Simulation summary

TiCrAg intermetallic [P4/nmm] was studied in DFT-r2SCAN, where its principal EFG component V_zz at the Ti site equals 0.41 ×10²¹ V/m², its asymmetry parameter of the electric field gradient at Ti equals 0.00, its abs(C_Q) for Ti equals 2.45 MHz, its max. NQR freq. (Ti) equals 0.525 MHz, its principal EFG component V_zz at the Cr site equals 0.54 ×10²¹ V/m² and its asymmetry parameter of the electric field gradient at Cr equals 0.00. Within r2SCAN+rVV10, TaOF3 [Cmcm] is found to have a principal EFG component V_zz at the Ta site of -23.2 ×10²¹ V/m², an asymmetry parameter of the electric field gradient at Ta of 0.27, an abs(C_Q) for Ta of 1780 MHz, a max. NQR freq. (Ta) of 379 MHz, a principal EFG component V_zz at the O site of 2.59 ×10²¹ V/m² and an asymmetry parameter of the electric field gradient at O of 0.47.